DFT results

Calculations on LaAgSb [P6̄m2] with r2SCAN meta-GGA yield an atomic volume of 27.3 Å³/atom. Calculations on La₂PdAl₆ [P3̄m1] with DFT (PBEsol) yield a formation energy per atom of -0.53 eV per atom. With SevenNet-0 (machine-learned potential), we obtain for Ag4CuGaAs [P4/mmm] (remark: doubtful: it relaxed to a cell whose proportions differ from the given one's by over 8%) a C44 of 20.13 GPa, a Poisson's ratio (Voigt–Reuss–Hill average) of 0.409, a polycrystalline longitudinal elastic wave velocity vl of 3.455 km/s, an aggregate shear-wave velocity VS of 1.355 km/s and a Debye temperature derived from elastic moduli of 173.6 K. With DFT-LDA, we obtain for ScPdZn [Cmcm] an average DOS within approximately ±0.2 eV of the Fermi level of 0.566 states/eV per atom.